## K2UOS3 (Pnma)
DFT-r2SCAN results
position of the strongest Raman peak above 50 cm⁻¹: 371 cm-1
dS/dΩ of the strongest Raman line with ω > 50 cm⁻¹: 2137.4 10⁻⁹ per cm and steradian
total Raman scattering efficiency above 50 cm⁻¹ (excluding LO modes): 4552.7 10⁻⁹ per cm and steradian
area of the most intense Raman band as a percentage of the total spectral area: 47 %
highest Γ-point phonon frequency without LO–TO splitting: 740 cm-1